Computed values

At the r²SCAN+U level, Zn2CrTa2O8 in C2/c shows a conduction-band effective mass of 4.20 m0.
According to r2SCAN, Ca3TeO6 in R-3 has a conduction-band effective mass of 0.62 m0.